First-principles data

transition-state theory on rev-vdW-DF2//r2SCAN+rVV10 (no better than guessing on published processes) run on pristine Ru(0001) compared to a-TiO2 with a surface OH density of 4.1 per nm², initial uptake of tricarbonyl(2,3-dimethylbutadiene)ruthenium with no inhibitor, precursor gas at 10 Pa (remark: this method missed its lab check on sticking probabilities; first steps on ideal surfaces, not a film's selectivity; one patch of a glass that a learned potential made; the limits are for a further step that takes 1 s or no time; this approach missed its lab check on selectivity; uptake on Ru(0001) may be too high) finished: lower bound on the base-10 logarithm of the uptake rate on Ru(0001) relative to TiO2 at 150 °C = 5.0, lower bound on the base-10 logarithm of the uptake rate on Ru(0001) relative to TiO2 at 250 °C = 5.1, lower bound on the base-10 logarithm of the uptake rate on Ru(0001) relative to TiO2 at 350 °C = 5.2, upper estimate of log10 of the uptake rate on Ru(0001) relative to TiO2 at 150 °C = 15.0, upper estimate of log10 of the uptake rate on Ru(0001) relative to TiO2 at 250 °C = 14.7, upper estimate of log10 of the uptake rate on Ru(0001) relative to TiO2 at 350 °C = 13.2